1. TaWCo9Cu (R3m): r²SCAN transverse sound velocity v_t of the polycrystalline aggregate 2.867 km s⁻¹, Debye temperature Θ_D from the average sound velocity 423.5 K
2. NbMoGa6 (P4/mmm): GGA-PBEsol transverse sound velocity v_t of the polycrystalline aggregate 2.884 km s⁻¹, Debye temperature Θ_D from the average sound velocity 387.4 K
3. Ag2HgSnS2Se2 (Amm2): PET-OMat-S (machine-learned potential) transverse sound velocity v_t of the polycrystalline aggregate 1.588 km s⁻¹, Debye temperature Θ_D from the average sound velocity 177.0 K
4. Y2CuAgSe4 (C2/m), C2/m site ordering, fraction of unlike pairs = 100%: MACE-MPA-0 (machine-learned potential) transverse sound velocity v_t of the polycrystalline aggregate 1.891 km s⁻¹, Debye temperature Θ_D from the average sound velocity 214.8 K
5. ordered InGaS2.5Se0.5 (C2): r²SCAN transverse sound velocity v_t of the polycrystalline aggregate 2.305 km s⁻¹, Debye temperature Θ_D from the average sound velocity 281.1 K
6. TaNb2MoCo8 (P3m1): r²SCAN transverse sound velocity v_t of the polycrystalline aggregate 2.601 km s⁻¹, Debye temperature Θ_D from the average sound velocity 372.3 K
7. FrCsMnF5 (Pmmm): GGA-PBEsol transverse sound velocity v_t of the polycrystalline aggregate 1.578 km s⁻¹, Debye temperature Θ_D from the average sound velocity 187.5 K
8. CaSbO3 (C2/m): GGA-PBEsol transverse sound velocity v_t of the polycrystalline aggregate 3.160 km s⁻¹, Debye temperature Θ_D from the average sound velocity 443.5 K
9. TaMoCo5Pt (P1): EAM (force field) transverse sound velocity v_t of the polycrystalline aggregate 1.874 km s⁻¹, Debye temperature Θ_D from the average sound velocity 270.1 K
10. Cr5Ru3 (Cmmm): GGA-PBEsol transverse sound velocity v_t of the polycrystalline aggregate 3.196 km s⁻¹, Debye temperature Θ_D from the average sound velocity 463.1 K
11. AuSnSb (P3m1): r²SCAN transverse sound velocity v_t of the polycrystalline aggregate 1.314 km s⁻¹, Debye temperature Θ_D from the average sound velocity 150.7 K
12. KTaO3 (R-3): HSE06 transverse sound velocity v_t of the polycrystalline aggregate 2.500 km s⁻¹, Debye temperature Θ_D from the average sound velocity 334.5 K; vs expt.: KTaO3 (cubic perovskite, Pm-3m): Debye temperature = 594 K (from elastic constants, low-temperature limit)
13. Ta2RhPt (Cmmm): r²SCAN transverse sound velocity v_t of the polycrystalline aggregate 2.506 km s⁻¹, Debye temperature Θ_D from the average sound velocity 332.1 K
14. CeGd2In3 (P4/mmm): GGA-PBEsol transverse sound velocity v_t of the polycrystalline aggregate 1.887 km s⁻¹, Debye temperature Θ_D from the average sound velocity 211.8 K
15. Sc2ZrNiCu2Ga3 (Imm2): SevenNet-0 (machine-learned potential) transverse sound velocity v_t of the polycrystalline aggregate 1.738 km s⁻¹, Debye temperature Θ_D from the average sound velocity 231.4 K
16. MnRhPd6 (P4/mmm): r²SCAN (remark: doubtful) transverse sound velocity v_t of the polycrystalline aggregate 2.315 km s⁻¹, Debye temperature Θ_D from the average sound velocity 315.6 K
17. HfNi7 (P-6m2): GGA-PBEsol transverse sound velocity v_t of the polycrystalline aggregate 2.597 km s⁻¹, Debye temperature Θ_D from the average sound velocity 385.4 K
18. Ta2NbIr3Ga3 (Ama2): PET-OMat-S (machine-learned potential) transverse sound velocity v_t of the polycrystalline aggregate 2.487 km s⁻¹, Debye temperature Θ_D from the average sound velocity 330.1 K
19. Cu2HgGeSe2Te2 (Amm2): PET-MAD-S 1.6 (machine-learned potential) transverse sound velocity v_t of the polycrystalline aggregate 1.814 km s⁻¹, Debye temperature Θ_D from the average sound velocity 204.4 K
20. ordered AlP0.2Sb0.8 (I-4): GGA-PBEsol transverse sound velocity v_t of the polycrystalline aggregate 2.808 km s⁻¹, Debye temperature Θ_D from the average sound velocity 309.3 K
21. UPSe (P4/nmm): r²SCAN transverse sound velocity v_t of the polycrystalline aggregate 2.398 km s⁻¹, Debye temperature Θ_D from the average sound velocity 283.9 K
22. Rb2CdPbTe4 (P4/nbm): PET-OMat-S (machine-learned potential) transverse sound velocity v_t of the polycrystalline aggregate 1.131 km s⁻¹, Debye temperature Θ_D from the average sound velocity 110.9 K
23. ordered Ba1.5Sr0.5Ti2O5 (I4/mmm): r²SCAN transverse sound velocity v_t of the polycrystalline aggregate 3.788 km s⁻¹, Debye temperature Θ_D from the average sound velocity 514.6 K
24. YCo2Mg3 (P6/mmm): GGA-PBEsol transverse sound velocity v_t of the polycrystalline aggregate 2.902 km s⁻¹, Debye temperature Θ_D from the average sound velocity 367.6 K